First-principles data

According to r2SCAN+rVV10, bismuth(III) selenide (C2/m) (remark: elastically unstable) has an elastic constant (C46) of 12.9 GPa. At the r2SCAN level, ZrCr₂Al₄ intermetallic (I4/mmm) shows an elastic constant (C11) of 206 GPa, an elastic constant (C12) of 78.1 GPa, an elastic constant (C13) of 36.1 GPa, an elastic constant (C33) of 242 GPa, an elastic constant (C44) of 90.1 GPa and an elastic constant (C66) of 99.5 GPa. At the r2SCAN level, La₆N₂Se₃S (C2/m) shows an elastic constant (C11) of 144 GPa, an elastic constant (C12) of 52.1 GPa, an elastic constant (C13) of 63.6 GPa, an elastic constant (C22) of 144 GPa, an elastic constant (C23) of 63.1 GPa and an elastic constant (C33) of 138 GPa. At the r2SCAN level, Y₈CoAu₂ intermetallic (C2/m) shows an elastic constant (C46) of 5.5 GPa. At the r2SCAN+rVV10 level, the chromium telluride Cr₃Te₄ (C2/m) shows an elastic constant (C11) of 92.6 GPa, an elastic constant (C12) of 34.6 GPa, an elastic constant (C13) of 31.7 GPa, an elastic constant (C22) of 102 GPa, an elastic constant (C23) of 42.4 GPa and an elastic constant (C33) of 100 GPa. At the r2SCAN level, LaNi4Cu (P-6m2) shows an elastic constant (C11) of 207 GPa, an elastic constant (C12) of 107 GPa, an elastic constant (C13) of 94.3 GPa, an elastic constant (C33) of 263 GPa and an elastic constant (C44) of 61.7 GPa. According to r2SCAN, the manganese scandium zirconium sulfide MnSc₂ZrS₆ (R3) has an elastic constant (C15) of 1.6 GPa. At the r2SCAN+rVV10 level, C₈H₆Br₄ (P-1) shows an elastic constant (C11) of 15.3 GPa, an elastic constant (C12) of 7.0 GPa, an elastic constant (C13) of 6.9 GPa, an elastic constant (C22) of 19.3 GPa, an elastic constant (C23) of 9.3 GPa and an elastic constant (C33) of 23.6 GPa. At the r2SCAN+rVV10 level, Ba2C2I (P-1) shows an elastic constant (C11) of 52.5 GPa, an elastic constant (C12) of 25.1 GPa, an elastic constant (C13) of 23.9 GPa, an elastic constant (C22) of 48.6 GPa, an elastic constant (C23) of 24.1 GPa and an elastic constant (C33) of 44.0 GPa. At the r2SCAN level, the hafnium zirconium germanide HfZrGe (P-62m) shows an elastic constant (C11) of 249 GPa, an elastic constant (C12) of 77.0 GPa, an elastic constant (C13) of 93.0 GPa, an elastic constant (C33) of 194 GPa and an elastic constant (C44) of 95.0 GPa. According to r2SCAN, cesium hexafluorogermanate (Fm-3m) has an elastic constant (C11) of 27.5 GPa, an elastic constant (C12) of 14.2 GPa and an elastic constant (C44) of 7.1 GPa. At the r2SCAN level, Mg5(BO3)3F (Pnma) shows an elastic constant (C11) of 210 GPa, an elastic constant (C12) of 79.6 GPa, an elastic constant (C13) of 73.0 GPa, an elastic constant (C22) of 237 GPa, an elastic constant (C23) of 70.8 GPa and an elastic constant (C33) of 313 GPa. According to r2SCAN, Pt9Cu2Ag (P4/mmm) has an elastic constant (C11) of 300 GPa, an elastic constant (C12) of 208 GPa, an elastic constant (C13) of 205 GPa, an elastic constant (C33) of 302 GPa, an elastic constant (C44) of 92.8 GPa and an elastic constant (C66) of 94.3 GPa. According to r2SCAN+rVV10, Sr8PdN4 (R-3m) has an elastic constant (C11) of 76.3 GPa, an elastic constant (C12) of 23.8 GPa, an elastic constant (C13) of 12.9 GPa, an elastic constant (C33) of 60.0 GPa, an elastic constant (C44) of 9.0 GPa and an elastic constant (C14) of -2.6 GPa. According to r2SCAN+rVV10, tetrafluorosilane (I-43m) has an elastic constant (C11) of 14.3 GPa, an elastic constant (C12) of 11.0 GPa and an elastic constant (C44) of 11.8 GPa. At the r2SCAN level, Pt₃Zn₇ intermetallic (C2/m) shows an elastic constant (C11) of 231 GPa, an elastic constant (C12) of 125 GPa, an elastic constant (C13) of 101 GPa, an elastic constant (C22) of 189 GPa, an elastic constant (C23) of 135 GPa and an elastic constant (C33) of 219 GPa. At the r2SCAN+U level, Mo₂P₄O₁₅ (P2₁) shows an elastic constant (C44) of 49.2 GPa, an elastic constant (C55) of 36.1 GPa, an elastic constant (C66) of 47.8 GPa, an elastic constant (C15) of -1.6 GPa, an elastic constant (C25) of -4.2 GPa and an elastic constant (C35) of 1.6 GPa. At the r2SCAN level, Hf₃Zr₃AlBi₂ intermetallic (P-62m) shows an elastic constant (C11) of 194 GPa, an elastic constant (C12) of 82.2 GPa, an elastic constant (C13) of 66.8 GPa, an elastic constant (C33) of 161 GPa and an elastic constant (C44) of 64.3 GPa. At the r2SCAN level, the potassium sodium platinum phosphide KNaPtP₂ (Cmcm) shows an elastic constant (C11) of 62.3 GPa, an elastic constant (C12) of 24.2 GPa, an elastic constant (C13) of 8.2 GPa, an elastic constant (C22) of 66.5 GPa, an elastic constant (C23) of 36.0 GPa and an elastic constant (C33) of 46.3 GPa. According to r2SCAN, Bf-titanium monoboride has an elastic constant (C44) of 196 GPa, an elastic constant (C55) of 241 GPa and an elastic constant (C66) of 197 GPa. At the r2SCAN level, CuSc₂B₄O₁₀ (P2₁/c) shows an elastic constant (C46) of 7.8 GPa. At the r2SCAN level, Ga2O(PO4) (P-1) shows an elastic constant (C44) of 58.3 GPa, an elastic constant (C55) of 87.6 GPa, an elastic constant (C66) of 65.0 GPa, an elastic constant (C14) of 5.1 GPa, an elastic constant (C15) of -9.9 GPa and an elastic constant (C16) of 21.8 GPa. According to r2SCAN, the yttrium magnesium manganese carbide Y₂MgMnC (P4/mmm) has an elastic constant (C11) of 178 GPa, an elastic constant (C12) of 16.8 GPa, an elastic constant (C13) of 33.3 GPa, an elastic constant (C33) of 159 GPa, an elastic constant (C44) of 61.8 GPa and an elastic constant (C66) of 33.6 GPa. According to r2SCAN+rVV10, AlSbSe₃ (Cmc2₁) (remark: elastically unstable) has an elastic constant (C44) of -3.4 GPa, an elastic constant (C55) of 21.1 GPa and an elastic constant (C66) of -6.8 GPa.